Simulation summary

Compound & Functional & Remark & Hopping barrier along the easiest diffusion direction [eV] \\
\hline
a single Au adatom on Ag(111) under 3% of biaxial compression & RPBE & not checked against measurements & 0.058 \\